## BaSrHfTiO6 [No. 25]
r²SCAN+D3(BJ) results
remark: doubtful: the cell and its end members may not have kept one structure
enthalpy of mixing ΔH_mix from the Cm end members BaSrTi2O6 and BaSrHf2O6: 7.000 meV atom⁻¹